DFT results

| Formula | Case | Functional | Remark | Result |
|---|---|---|---|---|
| interstitial oxygen in amorphous InGaZnO₄ quenched at 3 K/ps | at a site where it rests at charge 0 as a peroxide ion, with O bonded to Ga at 1.93 Å, Ga at 1.94 Å, and O bonded to In at 2.25 Å, Zn at 2.38 Å, Fermi level at the conduction band minimum, against ½O2 | r2SCAN | a learned potential made the glass; not checked against measurements, and a related check on crystals missed; one site in one model | energy required to form the defect in charge state 0 0.72 eV; energy required to form the defect in charge state -2 -0.50 eV |
| CHNH adsorbed on Si-terminated MnP-type RhSi(011) (axes b < a < c) | - | rev-vdW-DF2 | this method missed its lab check | ΔE_f (vs. CH₄(g), NH₃(g), H₂(g)) 1.27 eV |
| fluorine substituting for oxygen in amorphous indium gallium zinc oxide (In:Ga:Zn = 3:2:1) | at an O site originally bonded to Ga at 1.89 Å, Zn at 1.94 Å, In at 2.18 Å, In at 2.49 Å, Fermi level at the conduction band minimum, against ½F2 and ½O2 | r2SCAN | a learned potential made the glass; not checked against measurements; one site in one model; in a larger cell the conduction band may take its electrons | energy required to form the defect in charge state -1 2.27 eV |
| extra O atom at an interstitial site near the amorphous HfO₂/amorphous InGaZn₄O₇ interface | 1.2 Å into the amorphous HfO2 from interface 1, bonded to 2 O at charge +2, bonded to 2 Hf + 1 Zn at charge -2, Fermi level at the VBM of amorphous InGaZn4O7, against O2 molecules | HISS | one site in one model; the defect moves or rebonds away from this site; not checked against measurements | formation energy of the 0 charge state 0.36 eV; formation energy of the -1 charge state 3.24 eV |
| CNC(CH₃)NC adsorbed on O-precovered Rh(111) with 9.9 O atoms per nm² | 1.01 nm² cell | r2SCAN+rVV10//rev-vdW-DF2 | the same calculation in rev-vdW-DF2 missed its lab check on clean surfaces; the layer rearranges into a higher form than its reference, and a lower one may exist; the search may have missed a lower arrangement of the layer; the slab's lower magnetic state isn't used | ΔE_f (vs. CH₄(g), NH₃(g), H₂(g)) 6.99 eV; ΔΔE_ads vs. clean surface (positive = weaker binding) 1.73 eV |
| substitutional Cl on the O site in amorphous In-Zn-O (In:Zn = 1:1) | at an O site originally bonded to In at 2.10 Å, In at 2.14 Å, In at 2.17 Å, In at 2.18 Å, Fermi level at the conduction band minimum, against ½Cl2 and ½O2 | HISS | a learned potential made the glass; not checked against measurements; one site in one model | energy required to form the defect in charge state +1 2.14 eV |
| V_N near the Si₃N₄/GaN interface on the polar faces of GaN | 1.4 Å into the amorphous Si3N4 from interface 2, the N face, (000-1), of GaN against Si3N4, at a site bonded to 3 Si, Fermi level at the VBM of GaN, against N2 molecules | HISS | one site in one model; not converged with the cell's size; not checked against measurements | formation energy of the -1 charge state 6.21 eV |
| F at an interstitial site in amorphous In-Ga-Zn oxide (In:Ga:Zn = 4:2:3 at. ratio) | at a site where it rests at charge -1 as a fluoride ion, with F bonded to Zn at 2.08 Å, Zn at 2.19 Å, Zn at 2.29 Å, Fermi level at the conduction band minimum, against ½F2 | r2SCAN | a learned potential made the glass; not checked against measurements; one site in one model | energy required to form the defect in charge state -1 -3.01 eV |
| F on O's site in amorphous In-Ga-Zn oxide (In:Ga:Zn = 4:1:1) | at an O site originally bonded to Zn at 1.96 Å, In at 2.09 Å, In at 2.14 Å, In at 2.20 Å, Fermi level at the conduction band minimum, against ½F2 and ½O2 | HSE06 | a learned potential made the glass; not checked against measurements; one site in one model | energy required to form the defect in charge state +1 -1.25 eV |
| CH₃C(C)(CH₃)NH₂ on Mo(110) | - | RPBE//rev-vdW-DF2 | the same calculation in rev-vdW-DF2 missed its lab check | ΔE_f (vs. CH₄(g), NH₃(g), H₂(g)) 3.43 eV |
| CH₂ICH on Ru(0001) | - | optB88-vdW//rev-vdW-DF2 | the same calculation in rev-vdW-DF2 missed its lab check; some starts fell apart, so it may be short-lived | ΔE_f (vs. CH₄(g), HI(g), H₂(g)) 0.76 eV |
| peroxide-type STH defect (q = +2) in a-InGaZnO (In/Ga/Zn = 2/3/1) | on atoms within a few Å of an O site at the top of the valence band, originally bonded to Ga at 1.89 Å, Zn at 2.12 Å, In at 2.24 Å, In at 2.33 Å, Fermi level at the conduction band minimum, against the perfect film | DD-PBE0 | a learned potential made the glass; not checked against measurements, and a related check on crystals missed; one site in one model | energy required to form the defect in charge state +2 4.97 eV |
| CH₃CH(CH₃)O on the silicon-terminated (021) surface of C49-phase TiSi₂ (lattice parameters a < c < b) | - | optB88-vdW//rev-vdW-DF2 | the same calculation in rev-vdW-DF2 missed its lab check | ΔE_f (vs. CH₄(g), H₂O(g), H₂(g)) 0.32 eV |
| Co(EtCp) adsorbed on Si-terminated CoSi2(111) precovered with 16.1 Si per nm² | 1.49 nm² cell | rev-vdW-DF2 | this method missed its lab check on clean surfaces | formation energy referenced to solid Co and gas-phase CH₄ and H₂ 5.37 eV |
| substitutional N on the O site in amorphous In-Ga-O (In:Ga = 2:1) | mean over sites, Fermi level at the conduction band minimum, against ½N2 and ½O2 | HISS | a learned potential made the glass; not checked against measurements, and a related check on crystals missed | energy required to form the defect in charge state +1 5.82 eV; energy required to form the defect in charge state -1 3.87 eV |
| O at an interstitial site in amorphous In-Ga-Zn oxide (In:Ga:Zn = 5:1:6 at. ratio) | at a site where it rests at charge 0 as a peroxide ion, with O bonded to In at 2.20 Å, In at 2.28 Å, In at 2.55 Å, and O bonded to In at 2.23 Å, In at 2.28 Å, Zn at 2.40 Å, Fermi level at the conduction band minimum, against ½O2 | DD-PBE0 | a learned potential made the glass; not checked against measurements, and a related check on crystals missed; a single hole may be bound too weakly; one site in one model | energy required to form the defect in charge state -1 0.49 eV |
| H_i near the SiO₂/Si₀.₇₅Ge₀.₂₅(001) interface, Si₀.₇₅Ge₀.₂₅ strained to Si | 1.9 Å into the amorphous SiO2 from interface 2, bonded to 1 O at charge +1, bonded to 1 Si at charge -1, Fermi level at the VBM of Si0.75Ge0.25, against H2 molecules | HISS | one site in one model; not checked against measurements | formation energy of the +1 charge state 0.63 eV |
| F on O's site in amorphous In-Zn oxide (In:Zn = 5:1) | at an O site originally bonded to Zn at 1.90 Å, In at 2.09 Å, In at 2.22 Å, Fermi level at the conduction band minimum, against ½F2 and ½O2 | HSE06 (relaxed in HSE06) | a learned potential made the glass; not checked against measurements; one site in one model | energy required to form the defect in charge state +1 -1.99 eV |
| AlH₃Br/Al₃Ta(110) (Al-terminated) | - | RPBE//rev-vdW-DF2 | the same calculation in rev-vdW-DF2 missed its lab check | formation energy referenced to solid Al and gas-phase HBr and H₂ -1.79 eV |
| near-interface oxygen vacancy in a-HfO₂/a-InGa₃Zn₂O₈ | 1.0 Å into the amorphous HfO2 from interface 1, at a site bonded to 3 Hf, Fermi level at the VBM of amorphous InGa3Zn2O8, against O2 molecules | HSE06 | one site in one model; not checked against measurements | formation energy of the +1 charge state 2.50 eV; formation energy of the 0 charge state 6.43 eV |
| atomic C adsorbed on Al-terminated RuAl(100) | - | rev-vdW-DF2 | this method missed its lab check | formation energy ΔE_f with respect to gaseous CH₄ and H₂ 2.53 eV |
| Mo(CO)/Mo₅Si₃(110) (Si-terminated) | - | rev-vdW-DF2 | this method missed its lab check | energy of formation from Mo(s), CH₄(g), H₂O(g) and H₂(g) 1.92 eV |
| Co(CO)₂* on Al/Co-terminated CoAl(110) | - | optB88-vdW//rev-vdW-DF2 | the same calculation in rev-vdW-DF2 missed its lab check | energy of formation from Co(s), CH₄(g), H₂O(g) and H₂(g) 2.16 eV |
| HCO adsorbed on Si-terminated TaSi2(10-12) | - | RPBE//rev-vdW-DF2 | the same calculation in rev-vdW-DF2 missed its lab check | ΔE_f (vs. CH₄(g), H₂O(g), H₂(g)) 1.93 eV |
| fluorine substituting for oxygen in amorphous indium gallium zinc oxide (In:Ga:Zn = 1:3:2) | at an O site originally bonded to Ga at 1.86 Å, Ga at 1.87 Å, Ga at 2.19 Å, In at 2.30 Å, Fermi level at the conduction band minimum, against ½F2 and ½O2 | HSE06 (relaxed in HSE06) | a learned potential made the glass; not checked against measurements; one site in one model | energy required to form the defect in charge state +1 -0.23 eV |
| nitrogen substituting for oxygen in amorphous indium gallium zinc oxide (In:Ga:Zn = 2:1:2) | at an O site originally bonded to Zn at 2.03 Å, Zn at 2.08 Å, In at 2.11 Å, In at 2.25 Å, Fermi level at the conduction band minimum, against ½N2 and ½O2 | HSE06 (relaxed in HSE06) | a learned potential made the glass; not checked against measurements, and a related check on crystals missed; one site in one model; the glass itself moved as HSE06 relaxed it | energy required to form the defect in charge state +1 5.29 eV; energy required to form the defect in charge state -1 3.89 eV |
| substitutional N on the O site in amorphous Ga-Zn-O (Ga:Zn = 1:1) | at an O site originally bonded to Ga at 1.83 Å, Ga at 1.88 Å, Zn at 1.99 Å, Fermi level at the conduction band minimum, against ½N2 and ½O2 | HISS | a learned potential made the glass; not checked against measurements, and a related check on crystals missed; one site in one model | energy required to form the defect in charge state +1 6.48 eV; energy required to form the defect in charge state -1 3.02 eV |
| SiH₂I/NiSi(111) adsorption system (Ni/Si-terminated, precovered with 2.6 Si atoms nm⁻²) | 1.16 nm² cell | rev-vdW-DF2 | this method missed its lab check on clean surfaces | ΔE_f (vs. SiH₄(g), HI(g), H₂(g)) -1.49 eV; ΔΔE_ads vs. clean surface (positive = weaker binding) 0.34 eV |
| CH₂N* on Al/Ni-terminated NiAl(110) | - | optB88-vdW//rev-vdW-DF2 | the same calculation in rev-vdW-DF2 missed its lab check | ΔE_f (vs. CH₄(g), NH₃(g), H₂(g)) 1.12 eV |
| MoF on Si-terminated tetragonal MoSi₂(112) | - | rev-vdW-DF2 | this method missed its lab check; some starts fell apart, so it may be short-lived | formation energy referenced to solid Mo and gas-phase HF and H₂ -1.10 eV |
| chain-C6 adsorbed on Ru/Si-terminated CsCl-type RuSi(110) | chain-C6: a chain of bare carbon atoms | r2SCAN+rVV10//rev-vdW-DF2 | the same calculation in rev-vdW-DF2 missed its lab check | formation energy ΔE_f with respect to gaseous CH₄ and H₂ 13.04 eV |
| fluorine substituting for oxygen in amorphous indium gallium zinc oxide (In:Ga:Zn = 5:1:3) | at an O site originally bonded to Ga at 1.88 Å, In at 2.16 Å, In at 2.18 Å, In at 2.23 Å, Fermi level at the conduction band minimum, against ½F2 and ½O2 | HSE06 (relaxed in HSE06) | a learned potential made the glass; not checked against measurements; one site in one model | energy required to form the defect in charge state +1 -1.25 eV |